DFT results

LaSn$_2$TaO$_6$ [Fm$\bar{3}$m] was studied in GGA-PBEsol, where its lowest optical-branch frequency at the BZ center (negative for an imaginary mode) equals -232.1 cm⁻¹, its onset energy of strong light absorption (abs. coeff. 10/μm) equals 2.520 eV, its reflectance R at λ = 589 nm equals 28.60 %, its 589 nm refractive index equals 3.284, its 193 nm refractive index equals 1.265 and its extinction coefficient at 193 nm equals 1.678.
SrMnWO$_6$ [P312] was studied in GGA-PBEsol, where its lowest optical-branch frequency at the BZ center (negative for an imaginary mode) equals 73.93 cm⁻¹.
Within PET-MAD-S 1.6 (machine-learned potential), ZnSiSe [P3m1] is found to have a lowest optical-branch frequency at the BZ center (negative for an imaginary mode) of 37.40 cm⁻¹.
HfFeCo$_4$ [F$\bar{4}$3m] was studied in PET-OMat-S (machine-learned potential), where its lowest optical-branch frequency at the BZ center (negative for an imaginary mode) equals 107.4 cm⁻¹.
Within GGA-PBEsol, AuRhS2 [P63/mmc] is found to have a lowest optical-branch frequency at the BZ center (negative for an imaginary mode) of 32.11 cm⁻¹.
Rb$_2$ZnCl$_2$Br$_2$ [I4/mmm] was studied in optPBE-vdW, where its lowest optical-branch frequency at the BZ center (negative for an imaginary mode) equals 26.17 cm⁻¹.
Within GGA-PBEsol, SrEu4Ag5 [P4/mmm] is found to have a lowest optical-branch frequency at the BZ center (negative for an imaginary mode) of 28.37 cm⁻¹.
Within PET-OMat-S (machine-learned potential), CoNi4Pd3 [Cmmm] is found to have a lowest optical-branch frequency at the BZ center (negative for an imaginary mode) of 92.75 cm⁻¹.